First-principles data

formula, space group, case, theory, remark, result
H-covered Si(001)-2×1, -, "band of the bend of GeH bonded to three Si (2 modes per cell) at the reacting site before the step BH3(g) + H* → BH2* + H2(g) (at a surface Ge atom next to Si), 2.4 nm² cell", PBEsol, -, harmonic wavenumber (intensity-weighted mean) 541 cm-1
α-cristobalite SiO2(101) with 4.9 single silanols per nm², -, "band of the antisymmetric N-C stretch of CH3 bonded to N (mixed with the skeletal bend at Si bonded to C, two N and O; the higher in wavenumber of 2 such; one mode per cell) at the reacting site after the step O-H* + SiMe2(NMe2)2 → O-SiMe(NMe2)2* + CH4, 1.6 nm² cell", rev-vdW-DF2, such values missed their lab check in r2SCAN+rVV10; the product may have lower forms, harmonic wavenumber 1179 cm-1
otherwise H-covered Ge(110), -, "loss peak (mostly the symmetric Si-H stretch of SiH3 bonded to Ge) in the infrared difference spectrum (after less before, reacting groups only, field normal to the surface, 20 cm-1 line width) of the step SiH3* → SiH* + H2(g) (at two bonded surface atoms (Ge-SiH3 and Ge-H)), 1.4 nm² cell", r2SCAN+rVV10, the product may have lower forms, harmonic wavenumber 2195 cm-1
(0001) surface of β-Si3N4 bearing 6.0 NH2 and 6.0 NH per square nanometer, -, "band of the antisymmetric C-H stretch of CH3 bonded to N (the higher in wavenumber of 2 such; one mode per cell) at the reacting site after the step N-H* + Hf(NEtMe)4 → N-Hf(NEtMe)3* + HNEtMe, computational cell 1.5 nm² in area", PBEsol, such values missed their lab check in r2SCAN+rVV10; the product may have lower forms, harmonic wavenumber 2985 cm-1
monoclinic hafnium oxide, -, "C_O–Sr_Hf pair, charge -1, at a 3-fold site of O, C1 symmetry, local vibrational mode: the only one, mainly a stretch of O-C", RPBE at r2SCAN's lattice, "its lab check passed, but had no case like this", harmonic wavenumber 871 cm-1
"hydroxylated α-Al2O3(0001), with 15.3 bridging OH per nm²", -, "band of the O-H stretch of hydrogen-bonded OH bonded to two Al (the 4th highest in wavenumber of 4 such; one mode per cell) at the reacting site before the step O-H* + O-MoF5* → (O)2MoF4* + HF (earlier: MoF6 binds at O-H and loses F as HF), 1.4 nm² cell", PBEsol, such values missed their lab check in r2SCAN+rVV10, harmonic wavenumber 3417 cm-1
wurtzite gallium nitride, -, "H_i–N_i pair, charge +1, C1 symmetry, local vibrational mode: the 7th highest of 7, in a phonon gap", r²SCAN, "its lab check passed, but had no case like this", harmonic wavenumber 400 cm-1; harmonic wavenumber (D in place of the defect's H) 394 cm-1; harmonic wavenumber (¹⁵N in place of ¹⁴N at the defect's N) 393 cm-1
4H-silicon carbide, -, "C_i defect, 4H polytype, charge 0, Cs symmetry, local vibrational mode: the 2nd highest of 4, an asymmetric Si-C-Si stretch", PBEsol at r2SCAN's lattice, the ground state's spin is unsure, harmonic wavenumber 1004 cm-1
IGZO, P2/m, "N_O–Vac_In pair, Ga and Zn ordered in rows, charge +4, C1 symmetry, local vibrational mode: the 2nd highest of 5", HSE06 at r2SCAN's lattice, "its lab check passed, but had no case like this; the structure may be metastable in r2SCAN", harmonic wavenumber 1366 cm-1